First-principles data

La8IrPt5 [I-4, #82], V_La^0 (next to 3 Pt), supercell size: 28 atoms | DFT-r2SCAN | average outward movement of the atoms coordinating the defect site: 0.281 Å | maximum host-atom displacement: 0.568 Å
WRh3 [P6_3/mmc, #194], Sn_W, 25% Sn doping | DFT-HSE06 | D(E) averaged from about 0.4 eV below to about 0.4 eV above EF: 0.545 states/eV per atom
LaCrAs2 [R-3m, #166] | GAM | theoretical E_gap: 0.0 eV
Ca2Ag5Zn5 [Pmmm] | DFT-PBEsol | D(E) averaged from about 0.4 eV below to about 0.4 eV above EF: 0.428 states/eV per atom
TaRuSi [Pnma, #62], (010) facet, d_slab = 7.7 Å | DFT-r2SCAN | electron work function: 4.7 eV
K2Cu2GeS4 [P2/c, #13], Al_Ge, site fraction 1/4 | WC | theoretical widest band gap in the vicinity of the Fermi level: 1.476 eV | theoretical energy of the lowest unoccupied state relative to the highest occupied state: 0.000 eV [experiment: undoped K2Cu2GeS4 (monoclinic): band gap = 2.3 eV (single crystal)]
YZrN2 [P4/mmm], (110) surface, 9.4 Å film | DFT-HSE06 | D(E) averaged from about 0.2 eV below to about 0.2 eV above EF: 0.150 states/eV per atom
Al3GaP4S12Se4 [P1, #1] | DFT-r2SCAN | average distance d_avg from Ga to the 4 nearest atoms: 2.330 Å
Ca2LaAl9 [R-3m, #166], Hf_Ca, site fraction 1/8 | DFT-r2SCAN | D(E) averaged from about 0.4 eV below to about 0.4 eV above EF: 0.419 states/eV per atom
Ca5TaN4F2 [Amm2, #38], V_Ca^0 (4-fold site), 36-atom supercell, elemental reference states | DFT-r2SCAN (remark: doubtful: a missing or small moment may come from starting with too little spin, or none) | formation enthalpy: 0.7 eV
V3Mn [Fm-3m] | DFT (LDA) | D(E) averaged from about 0.2 eV below to about 0.2 eV above EF: 1.009 states/eV per atom | mean Fermi velocity ⟨vF⟩: 4.211 10⁵ m/s
La3CuO6, (110) film, around 10 Å in thickness, indices relative to the ordered structure's axes | DFT-PBEsol | theoretical E_gap: 0.7 eV
Mg3Sn2ZnO6 [Pm, #6], V_O^0 (next to 4 Mg), 24-atom supercell, elemental reference states | rVV10 | formation enthalpy: 5.7 eV
PdCu8, (100) film, ≈12-Å-thick layer, film plane {110} in the underlying cubic frame, outermost Cu exchanged for Au | DFT-r2SCAN | electron work function: 4.9 eV
Zr3W3Al2C4 [P-3m1], Hf substituting for Zr (6-fold site), 1 in 12 | DFT-r2SCAN | length of lattice vector a: 3.137 Å | c: 19.31 Å | mean dopant–neighbour distance over the 6 closest atoms: 2.293 Å | relative change in volume per atom: -0.183 %
SrCa2Zn2 [I4/mmm], (100) surface, 4.9 Å film | PET-OMAD-S (machine-learned potential) | surface energy γ: 0.4 J/m2